Computed values

ScTlF4 (P4/mmm, no. 123), +1% uniaxial strain along [001] by GGA-PBEsol => lattice constant a 3.990 Å, lattice constant c 6.701 Å, density 5.064 g/cm³, mean distance to the nearest neighbour 2.181 Å, shortest distance from Sc to its first shell of neighbours 1.988 Å, longest distance from Sc to its first shell of neighbours 1.995 Å
Au5Ag9 (P3m1, no. 156) by GGA-PBE (remark: doubtful: it includes the strain energy of another functional's geometry) => formation energy 0.0 eV per atom
InS, freestanding sheet, +1.6% uniaxial strain in its plane, at right angles to a shortest lattice vector by PBE+D2 => ionization potential 6.3 eV
CdSnSSe (P4/mmm) by DFT-LDA => density of states within about 0.2 eV of the Fermi level 0.180 states/eV per atom, mean Fermi velocity 7.721 10⁵ m/s
Mn3NiLi2O8 (R-3m, no. 166), +1% biaxial strain in the (0001) plane by PBE+U (remark: not the ground state; doubtful: it includes the strain energy of another functional's geometry) => energy relative to the unstrained cell -3.561 meV/atom
GaInCu2O4 (P-3m1, no. 164), +2.4% biaxial strain in the (0001) plane by GGA-PBE => lattice constant a 3.268 Å, lattice constant c 11.53 Å, density 5.850 g/cm³, mean distance to the nearest neighbour 1.930 Å, shortest distance from O to its first shell of neighbours 1.856 Å, longest distance from O to its first shell of neighbours 2.107 Å
orthorhombic MgGeN2 by GGA-PBEsol => volume 12 Å³ per atom
PbFCl-type BaFI, +1.6% uniaxial strain along [100] by PBEsol+D3(BJ) => mean electron effective mass 0.45 electron masses